DFT results

| Crystal | Space group | System | Method | Result |
|---|---|---|---|---|
| Ti₈SiGeC₄S₂ | Imm2 | at 16 GPa | r²SCAN | density of states within about 0.4 eV of the Fermi energy 0.316 states/eV per atom |
| TaV₂MoO₆ | R3 | +1.6% biaxial strain in the (0001) plane | PBEsol+U | density of states within about 0.2 eV of the Fermi energy 0.213 states/eV per atom; spin polarisation near the Fermi level -82.87 %; maximum spin magnetic moment on a single atom 1.824 Bohr magnetons |